Simulation summary

We ran r²SCAN on a-Zn$_{0.65}$In$_{0.22}$W$_{0.07}$Si$_{0.06}$O$_{1.31}$ (remark: a learned potential made the glass) and found that its static dielectric constant is 14.747.